Computed values

HSE03+SOC gives Bi2La3Sb in P-3m1, trigonal an average DOS within approximately ±0.2 eV of the Fermi level of 0.147 states/eV per atom.

HSE06 gives Ag3BiInSn in R3, rhombohedral (remark: doubtful) an average DOS within approximately ±0.2 eV of the Fermi level of 0.300 states/eV per atom.

optB88-vdW gives cubic scandium(III) nitride (+3% biaxial strain in the (110) plane, other dimensions held) an average DOS within approximately ±0.2 eV of the Fermi level of 0.016 states/eV per atom, a strain energy per atom of 30.51 meV/atom and a ⟨σ_∥⟩ (tension positive) of 13.41 GPa.

LDA predicts that Mn6N in P-31m, trigonal has an average DOS within approximately ±0.2 eV of the Fermi level of 1.035 states/eV per atom.

r2SCAN+D3(BJ) gives PtSTe3Ti in P3m1, trigonal (on the lattice of PtPdTe3S) an average DOS within approximately ±0.2 eV of the Fermi level of 0.564 states/eV per atom, a spin polarization near the Fermi level of 72.64 % and a highest spin moment of any atom of 0.402 Bohr magnetons.

r2SCAN+rVV10 gives Ge4HfNi2Ta in P4mm, tetragonal (remark: doubtful: the cells may be in different spin or electronic states, so their differences needn't come from the stated change) an average DOS within approximately ±0.2 eV of the Fermi level of 0.759 states/eV per atom.

PBEsol gives Ir7Ti in Fm-3m, cubic (+1% biaxial strain in the (001) plane) an average DOS within approximately ±0.2 eV of the Fermi level of 0.629 states/eV per atom, a strain energy per atom of 5.436 meV/atom and a ⟨σ_∥⟩ (tension positive) of 6.027 GPa.

BEEF-vdW predicts that ZnSnAsSb in R3m has an average DOS within approximately ±0.2 eV of the Fermi level of 0.042 states/eV per atom.